Computed values

Task: estimate the DFT-HSE06 result for interstitial hydrogen near the interface between HfO2 and Ge(001) (0.2 Å into the amorphous HfO2 from interface 1, the upper (001) face of Ge against HfO2, bonded to 1 O at charge +1, bonded to 1 O at charge -1) (remark: one site in one model; one charge is only metastable; includes a wider rearrangement of the stack; the H stays a proton, with its electrons on the stack's own atoms; not converged with the cell's size; this method missed its lab check; includes rebonding).
Answer: vertical charge transition level above the Ge VBM (charge 0 → +1) 0.09 eV, relaxation energy after the vertical transition from charge 0 to +1 0.87 eV and mass-weighted structural difference between the equilibrium geometries in charge states +1 and 0 37.4 amu^½ Å

Q: What does DFT-HSE06 give for oxygen vacancy near the GeO2/Ge(001) interface (site in the amorphous GeO2 film, 0.4 Å off interface 1, CN = 2 (Ge)) (remark: one site in one model; a metastable level; this method missed its lab check; includes rebonding)?
A: The vertical charge transition level above the Ge VBM (charge -1 → -2) is 0.86 eV, the relaxation energy after the vertical transition from charge -1 to -2 is 0.30 eV, the vertical charge transition level above the Ge VBM (charge -2 → -1) is 0.16 eV, the relaxation energy after the vertical transition from charge -2 to -1 is 0.40 eV and the mass-weighted structural difference between the equilibrium geometries in charge states -1 and -2 is 10.3 amu^½ Å.